initially bare amorphous HfO2, then modified (O replaced by 2 Cl: 7.5 per nm²), recoil ejection of HfCl4 from the surface, kick along the outward normal to the group HfCl4 as a whole with ligands that it shared with its neighbours, which has 2 Hf-Cl and 1 Cl-Hf bonds to the surface and whose Hf lies 1.39 Å below the highest atom, 1.19 nm² cell at 0 K | r²SCAN (remark: a learned potential made the glass) | mean Hf–Cl anchoring bond length, pre-kick 2.62 Å | length of the Cl-Hf bond anchoring it to the surface prior to recoil 2.47 Å | mean Hf–Cl bond distance within the group prior to the kick 2.41 Å | net Bader charge on the group before the kick -0.04 e | Bader partial charge on the recoil hafnium atom before it is kicked 2.36 e | avg. Bader charge (bonded Cl neighbors, pre-kick) -0.67 e